DFT results

Co2GaGe2 (space group P-3m1) by r2SCAN → formation energy from the elements -0.07 eV atom⁻¹
LiAg3Te (space group P4/nmm) by r²SCAN+rVV10 → formation energy from the elements -0.28 eV atom⁻¹
CuGaAl4Se8 (space group P-42m) by r2SCAN → formation energy from the elements -0.87 eV atom⁻¹
C49 TiSi2 by r2SCAN → formation energy from the elements -0.54 eV atom⁻¹ [lab value: TiSi2 (Fddd): formation enthalpy -42.9 kcal/mol (298 K)]
TaNb2N4 (space group I4/mmm) by PBEsol → formation energy from the elements -1.17 eV atom⁻¹
Mg4HfN4 (space group P-3m1) by r2SCAN → formation energy from the elements -1.01 eV atom⁻¹
RbBePO4 (space group Pna21) by r2SCAN → formation energy from the elements -2.70 eV atom⁻¹
Hf2Mo3Si (space group P63/mmc) by r2SCAN → formation energy from the elements -0.36 eV atom⁻¹
B1 CaO by HSE06 → formation energy from the elements -3.00 eV atom⁻¹ [lab value: formation enthalpy -635.1 kJ/mol (cubic, 298 K)]
NdAg2Ge2 (space group I4/mmm) by r2SCAN → formation energy from the elements -0.47 eV atom⁻¹
Ag3Cu3V2Te8 (space group R3m) by r2SCAN → formation energy from the elements -0.25 eV atom⁻¹
Ti4NbCN4 (space group R3m) by r2SCAN → formation energy from the elements -1.64 eV atom⁻¹
MnFe2O5 (space group Pnnm) by r²SCAN+U → formation energy from the elements -1.65 eV atom⁻¹
Sn2SeS (space group Pmc21) by HSE06 → formation energy from the elements -0.43 eV atom⁻¹
Na2N2O3 (space group P-1) by r²SCAN+rVV10 → formation energy from the elements -0.88 eV atom⁻¹
CsRbWO2F4 (space group Ama2) by r2SCAN → formation energy from the elements -2.89 eV atom⁻¹